Calculated properties

Q: What does ωB97M-V/C-PCM//B3LYP-D4 give for the aqueous cleavage of the Si-O bond of Si(OSi(OH)3)(OH)2-OSi(OH)3 (a cluster model of SiO2) by HF2⁻ (3 further explicit waters, etchant at 1 mol/L, an alternative to the lowest path found, associative path) (remark: this method missed its lab check)?
A: The ΔG‡(25 °C, largest rise from reactants or any earlier minimum) is 44.7 kJ/mol.

Task: estimate the LC-ωPBE-D3(BJ)/SMD//B3LYP-D4 result for cleavage of the Si–C bond in SiF₃-CH₃, a molecular model of low-k organosilicate glass, by aqueous H₃PO₄ (3 further explicit waters, etchant at 1 mol/L, associative path) (remark: this method missed its lab check).
Answer: ΔG‡(25 °C, largest rise from reactants or any earlier minimum) 158.5 kJ/mol and log10 k (Eyring, per bond, k in s⁻¹, 25 °C, 1 M etchant) -15.0

Task: estimate the PBE0-D3(BJ)/SMD//B3LYP-D4 result for HF-induced splitting of Sn(OH)₃-OSn(OH)₃ (SnO₂ model cluster) at its Sn–O bond with H₃O⁺ as co-reactant under aqueous conditions (3 further explicit waters, etchant at 1 mol/L, its parts already together, a path on which the metal first binds the new group) (remark: this method missed its lab check; the metal has fewer neighbors than in many solids, so may react far more easily than its film; the metal may hold too few waters; ωB97M-V's barriers on metals are below measured ones; forms with a further bridge, which can be much lower, were left out).
Answer: ΔG‡(25 °C, largest rise from reactants or any earlier minimum) 41.4 kJ/mol and log10 of the Eyring rate constant per bond (s⁻¹) at 25 °C and 1 M preassociated etchant 5.5

Q: What does ωB97M-V/SMD//B3LYP-D4 give for the aqueous cleavage of the Si-F bond of Si(SiH3)3-F (a cluster model of silicon after a halogen's etch) by HO2⁻ (keeping its O-O bond) (3 further explicit waters, etchant at 1 mol/L, an alternative to the lowest path found, associative path) (remark: this method missed its lab check; rough, as a constrained structure stands in for a saddle)?
A: The ΔG‡(25 °C, largest rise from reactants or any earlier minimum) is 48.0 kJ/mol.

Q: What does ωB97M-V/SMD//B3LYP-D4 give for the reaction of the F⁻ anion with the silicon nitride model compound Si(OH)₃-NH₂ to break the Si–N bond under aqueous conditions (1 further explicit water, etchant at 1 mol/L, associative path) (remark: this method missed its lab check; with so few waters the separated reactants lie too high, so the etchant seems too reactive; ωB97M-V's Si-N barriers are far below those from measured etch rates)?
A: The ΔG‡(25 °C, largest rise from reactants or any earlier minimum) is 24.7 kJ/mol and the log10 k (Eyring, per bond, k in s⁻¹, 25 °C, 1 M etchant) is 8.5.

Q: What does LC-ωPBE-D3(BJ)/SMD//B3LYP-D4 give for the reaction in which peracetic acid oxidizes the Si–Ge bond of the SiGe model cluster Si(GeH₃)₂(OH)–GeH₃ in water (3 further explicit waters, etchant at 1 mol/L, an alternative to the lowest path found, one-step oxidation) (remark: this method missed its lab check; ωB97M-V's barriers for Ge and SiGe are far above those from measured etch rates)?
A: The ΔG‡(25 °C, largest rise from reactants or any earlier minimum) is 119.6 kJ/mol.

Task: estimate the LC-ωPBE-D3(BJ)/SMD//B3LYP-D4 result for Si-H scission by HF₂⁻ (aq., SiH(GeH₃)F-H cluster for SiGe) (3 further explicit waters, etchant at 1 mol/L, associative path) (remark: this method missed its lab check).
Answer: ΔG‡(25 °C, largest rise from reactants or any earlier minimum) 64.3 kJ/mol and log10 k (Eyring, per bond, k in s⁻¹, 25 °C, 1 M etchant) 1.5

Task: estimate the r2SCAN-D4/SMD//B3LYP-D4 result for NH₂O⁻-mediated Si–N bond breaking in the Si(NHSiH₃)₂F-NHSiH₃ cluster model of silicon nitride in water (3 further explicit waters, etchant at 1 mol/L, associative path) (remark: this method missed its lab check; ωB97M-V's Si-N barriers are far below those from measured etch rates).
Answer: ΔG‡(25 °C, largest rise from reactants or any earlier minimum) 56.6 kJ/mol and log10 k (Eyring, per bond, k in s⁻¹, 25 °C, 1 M etchant) 2.9

Task: estimate the LC-ωPBE-D3(BJ)/SMD//B3LYP-D4 result for the cleavage of the Ge–Sn bond by aqueous HF₂⁻ in the GeH₃-SnH₃ cluster model of GeSn (3 further explicit waters, etchant at 1 mol/L, direct path with no adduct) (remark: this method missed its lab check).
Answer: ΔG‡(25 °C, largest rise from reactants or any earlier minimum) 141.7 kJ/mol and log10 k (Eyring, per bond, k in s⁻¹, 25 °C, 1 M etchant) -12.0

Q: What does r2SCAN-D4/SMD//B3LYP-D4 give for OH⁻-mediated Si–N bond breaking in the Si(OH)₃-NHSiH₃ cluster model of silicon nitride in water (3 further explicit waters, etchant at 1 mol/L, an alternative to the lowest path found, associative path) (remark: this method missed its lab check; ωB97M-V's Si-N barriers are far below those from measured etch rates)?
A: The ΔG‡(25 °C, largest rise from reactants or any earlier minimum) is 56.6 kJ/mol.

Task: estimate the ωB97M-V/C-PCM//B3LYP-D4 result for the cleavage of the Ga–Sb bond by aqueous OH⁻ in the Ga(OH)₂(H₂O)-SbH₂ cluster model of GaSb (3 further explicit waters, etchant at 1 mol/L, hydrolysis) (remark: this method missed its lab check; the metal has fewer neighbors than in many solids, so may react far more easily than its film; the metal may hold too few waters; ωB97M-V's barriers on metals are below measured ones).
Answer: ΔG‡(25 °C, largest rise from reactants or any earlier minimum) 74.9 kJ/mol and log10 k (Eyring, per bond, k in s⁻¹, 25 °C, 1 M etchant) -0.3

Q: What does ωB97M-V/SMD//B3LYP-D4 give for F⁻-induced Sc–O bond scission in the Sc₂O₃ model cluster Sc(OH)₂(H₂O)-OSc(OH)₂(H₂O) in water (3 further explicit waters, etchant at 1 mol/L, an alternative to the lowest path found, a path on which the metal first binds the new group) (remark: this method missed its lab check; the metal has fewer neighbors than in many solids, so may react far more easily than its film; the metal may hold too few waters; ωB97M-V's barriers on metals are below measured ones; forms with a further bridge, which can be much lower, were left out)?
A: The ΔG‡(25 °C, largest rise from reactants or any earlier minimum) is 52.0 kJ/mol.

Q: What does ωB97M-V/C-PCM//B3LYP-D4 give for OH⁻-induced silicon–oxygen bond cleavage in Si(OH)₃–OB(OH)₃⁻ (a molecular model of borosilicate glass) in aqueous medium (3 further explicit waters, etchant at 1 mol/L, an alternative to the lowest path found, associative path) (remark: this method missed its lab check; continuum solvation is poor at so high a charge)?
A: The ΔG‡(25 °C, largest rise from reactants or any earlier minimum) is 61.8 kJ/mol.

Q: What does PBE0-D3(BJ)/SMD//B3LYP-D4 give for the aqueous cleavage of the Al-O bond of Al(OH)2(H2O)-OAl(OH)2(H2O) (a cluster model of Al2O3) by oxalic acid (3 further explicit waters, etchant at 1 mol/L, a path on which the metal first binds the new group) (remark: this method missed its lab check; the metal has fewer neighbors than in many solids, so may react far more easily than its film; the metal may hold too few waters; ωB97M-V's barriers on metals are below measured ones; forms with a further bridge, which can be much lower, were left out)?
A: The ΔG‡(25 °C, largest rise from reactants or any earlier minimum) is 73.5 kJ/mol and the log10 k (Eyring, per bond, k in s⁻¹, 25 °C, 1 M etchant) is -0.1.

Task: estimate the PBE0-D3(BJ)/SMD//B3LYP-D4 result for the aqueous cleavage of the Si-Cl bond of Si(OSiH3)2(OH)-Cl (a cluster model of SiO2 with leftover Cl) by HF (3 further explicit waters, etchant at 1 mol/L, associative path) (remark: this method missed its lab check).
Answer: ΔG‡(25 °C, largest rise from reactants or any earlier minimum) 49.4 kJ/mol and log10 k (Eyring, per bond, k in s⁻¹, 25 °C, 1 M etchant) 4.1

Task: estimate the PBE0-D3(BJ)/SMD//B3LYP-D4 result for B–O bond scission via acidic hydrolysis with H₃O⁺(aq) in the B(OH)₂–OSi(OH)₃ cluster model of borosilicate glass (3 further explicit waters, etchant at 1 mol/L, an alternative to the lowest path found, associative path) (remark: this method missed its lab check; probably too high, as the hydronium must stay beside the bond).
Answer: ΔG‡(25 °C, largest rise from reactants or any earlier minimum) 68.3 kJ/mol

Q: What does ωB97M-V/SMD//B3LYP-D4 give for the reaction of liquid water with Ge(SiH₃)(OH)₂-H (a cluster model of SiGe) that breaks the Ge-H bond (3 further explicit waters, in pure water, associative path) (remark: this method missed its lab check; ωB97M-V's barriers for Ge and SiGe are far above those from measured etch rates)?
A: The ΔG‡(25 °C, largest rise from reactants or any earlier minimum) is 141.9 kJ/mol and the log10 k (Eyring, per bond, k in s⁻¹, 25 °C, pure water) is -12.1.

Q: What does r2SCAN-D4/SMD//B3LYP-D4 give for Si-H scission by H₂F₃⁻ (aq., Si(OSiH₃)₃-H cluster for native Si oxide) (3 further explicit waters, etchant at 1 mol/L, associative path) (remark: this method missed its lab check; B3LYP-D4 and ωB97M-V disagree, so the saddle may be misplaced)?
A: The ΔG‡(25 °C, largest rise from reactants or any earlier minimum) is 67.1 kJ/mol and the log10 k (Eyring, per bond, k in s⁻¹, 25 °C, 1 M etchant) is 1.0.

Task: estimate the LC-ωPBE-D3(BJ)/SMD//B3LYP-D4 result for HF-induced splitting of Si(OH)F₂-OSi(OH)₃ (SiO₂ model cluster) at its Si–O bond with H₃O⁺ as co-reactant under aqueous conditions (3 further explicit waters, etchant at 1 mol/L, its parts already together, an alternative to the lowest path found, associative path) (remark: this method missed its lab check).
Answer: ΔG‡(25 °C, largest rise from reactants or any earlier minimum) 51.3 kJ/mol

Task: estimate the r2SCAN-D4/SMD//B3LYP-D4 result for the H₂O₂-induced oxidation in water of the In–As linkage in an InCl₂(H₂O)–AsH₂ cluster representing InAs (3 further explicit waters, etchant at 1 mol/L, multistep oxidation) (remark: this method missed its lab check; B3LYP-D4 and ωB97M-V disagree, so the saddle may be misplaced; the metal has fewer neighbors than in many solids, so may react far more easily than its film; the metal may hold too few waters; ωB97M-V's barriers on metals are below measured ones).
Answer: ΔG‡(25 °C, largest rise from reactants or any earlier minimum) 55.2 kJ/mol and log10 k (Eyring, per bond, k in s⁻¹, 25 °C, 1 M etchant) 3.1

Q: What does PBE0-D3(BJ)/SMD//B3LYP-D4 give for the aqueous cleavage of the Hf-N bond of Hf(NH2)3-NHHf(NH2)3 (a cluster model of a nitrogen-rich nitride of Hf) by HF2⁻ (3 further explicit waters, etchant at 1 mol/L, an alternative to the lowest path found, a path on which the metal first binds the new group) (remark: this method missed its lab check; the metal has fewer neighbors than in many solids, so may react far more easily than its film; the metal may hold too few waters; ωB97M-V's barriers on metals are below measured ones; forms with a further bridge, which can be much lower, were left out)?
A: The ΔG‡(25 °C, largest rise from reactants or any earlier minimum) is 48.7 kJ/mol.

Task: estimate the PBE0-D3(BJ)/SMD//B3LYP-D4 result for F⁻-induced Si–Si bond scission in the silicon model cluster SiH(OH)₂–SiH₃ in water (3 further explicit waters, etchant at 1 mol/L, an alternative to the lowest path found, associative path) (remark: this method missed its lab check).
Answer: ΔG‡(25 °C, largest rise from reactants or any earlier minimum) 46.0 kJ/mol

Q: What does LC-ωPBE-D3(BJ)/SMD//B3LYP-D4 give for the hydrolysis of the Si–O bond in SiH(OH)₂–OSiH₃ (hydrogen silsesquioxane cluster model) in water (3 further explicit waters, in pure water, associative path) (remark: this method missed its lab check)?
A: The ΔG‡(25 °C, largest rise from reactants or any earlier minimum) is 81.3 kJ/mol and the log10 k (Eyring, per bond, k in s⁻¹, 25 °C, pure water) is -1.4.

Task: estimate the ωB97M-V/SMD//B3LYP-D4 result for the aqueous cleavage of the Si-O bond of Si(OH)2F-OSi(OH)3 (a cluster model of SiO2) by water (helped by H3PO4) (3 further explicit waters, etchant at 1 mol/L, associative path) (remark: this method missed its lab check).
Answer: ΔG‡(25 °C, largest rise from reactants or any earlier minimum) 49.4 kJ/mol, log10 k (Eyring, per bond, k in s⁻¹, 25 °C, 1 M etchant) 4.1 and log_10 of the per-bond second-order Eyring rate constant (M⁻¹ s⁻¹) at 25 °C in the dilute limit 4.1

Q: What does ωB97M-V/SMD//B3LYP-D4 give for the aqueous cleavage of the Si-O bond of SiF3-OSiF3 (a cluster model of SiO2) by HF with H3O⁺ (3 further explicit waters, etchant at 1 mol/L, its parts already together, associative path) (remark: this method missed its lab check; rough, as its top isn't a saddle)?
A: The ΔG‡(25 °C, largest rise from reactants or any earlier minimum) is 31.9 kJ/mol and the log10 of the Eyring rate constant per bond (s⁻¹) at 25 °C and 1 M preassociated etchant is 7.2.

Q: What does ωB97M-V/C-PCM//B3LYP-D4 give for the aqueous oxidation of the Ge-Te bond of GeH2(OH)-TeGeH3 (a cluster model of GeTe) by Br2 (3 further explicit waters, etchant at 1 mol/L, multistep oxidation) (remark: this method missed its lab check; rough, as its top isn't a saddle)?
A: The ΔG‡(25 °C, largest rise from reactants or any earlier minimum) is 54.9 kJ/mol and the log10 k (Eyring, per bond, k in s⁻¹, 25 °C, 1 M etchant) is 3.2.

Q: What does ωB97M-V/C-PCM//B3LYP-D4 give for the aqueous cleavage of the Si-N bond of Si(NH2)3-N(SiH3)2 (a cluster model of silicon nitride) by NH2O⁻ (3 further explicit waters, etchant at 1 mol/L, associative path) (remark: this method missed its lab check; ωB97M-V's Si-N barriers are far below those from measured etch rates)?
A: The ΔG‡(25 °C, largest rise from reactants or any earlier minimum) is 102.4 kJ/mol and the log10 k (Eyring, per bond, k in s⁻¹, 25 °C, 1 M etchant) is -5.1.

Q: What does PBE0-D3(BJ)/SMD//B3LYP-D4 give for the aqueous cleavage of the Si-Si bond of SiF-Si under the dimer of a nine-atom cage cut from Si(100) and capped with H (a cluster model of silicon) by HF2⁻ (3 further explicit waters, etchant at 1 mol/L, associative path) (remark: this method missed its lab check; rough, as its top isn't a saddle; B3LYP-D4 and ωB97M-V disagree, so the saddle may be misplaced)?
A: The ΔG‡(25 °C, largest rise from reactants or any earlier minimum) is 84.7 kJ/mol and the log10 k (Eyring, per bond, k in s⁻¹, 25 °C, 1 M etchant) is -2.0.

Task: estimate the ωB97M-V/SMD//B3LYP-D4 result for the aqueous-phase reaction of NH₃ with Si(OH)₃-SiH₃ (Si cluster model) that breaks the Si-Si bond (3 further explicit waters, etchant at 1 mol/L, associative path) (remark: this method missed its lab check).
Answer: ΔG‡(25 °C, largest rise from reactants or any earlier minimum) 95.0 kJ/mol, log10 k (Eyring, per bond, k in s⁻¹, 25 °C, 1 M etchant) -3.8 and log_10 of the per-bond second-order Eyring rate constant (M⁻¹ s⁻¹) at 25 °C in the dilute limit -3.8

Task: estimate the ωB97M-V/SMD//B3LYP-D4 result for the wet-chemical oxidation of the Si-C bond in a SiOCH low-k dielectric (Si(OH)₃-CH₃ cluster) by aqueous H₂SO₅ (3 further explicit waters, etchant at 1 mol/L, its parts already together, multistep oxidation) (remark: this method missed its lab check; probably too high, as this functional overestimates saddles with a long O-O bond).
Answer: ΔG‡(25 °C, largest rise from reactants or any earlier minimum) 162.0 kJ/mol and log10 of the Eyring rate constant per bond (s⁻¹) at 25 °C and 1 M preassociated etchant -15.6

Q: What does r2SCAN-D4/SMD//B3LYP-D4 give for Si–O bond cleavage in Si(OSiH₃)₂F-OSiH₃ (a cluster model of SiO₂) by HCl in aqueous solution (3 further explicit waters, etchant at 1 mol/L, its parts already together, an alternative to the lowest path found, direct path with no adduct) (remark: this method missed its lab check)?
A: The ΔG‡(25 °C, largest rise from reactants or any earlier minimum) is 100.7 kJ/mol.

Q: What does PBE0-D3(BJ)/SMD//B3LYP-D4 give for Si-Si bond cleavage in Si(OH)₂F-SiH₃ (a cluster model of silicon) by OH⁻ in aqueous solution (3 further explicit waters, etchant at 1 mol/L, associative path) (remark: this method missed its lab check)?
A: The ΔG‡(25 °C, largest rise from reactants or any earlier minimum) is 51.3 kJ/mol and the log10 k (Eyring, per bond, k in s⁻¹, 25 °C, 1 M etchant) is 3.8.